Q: What does DFT-PBEsol give for Sr<sub>2</sub>MnNbO<sub>6</sub> (No. 225) (started as Fm-3m) (remark: doubtful)?
A: The mean atomic volume is 11.7 Å³ per atom.

Q: What does r²SCAN+D3(BJ) give for TaPt<sub>2</sub>S<sub>3</sub>Se<sub>3</sub> (No. 8) (+1.2% biaxial strain in the (100) plane)?
A: The largest Ta–ligand distance in the first coordination shell is 3.039 Å and the strain along the (100) plane normal is -1.293 %.